Simulation summary

According to r²SCAN+rVV10, the (110) ZnBe3Se4 surface (space group #121) has a surface energy of 0.7 J/m2.
According to DFT (r2SCAN), the (110) Ac2MgO4 surface (space group #139) has a surface energy of 1.2 J/m2.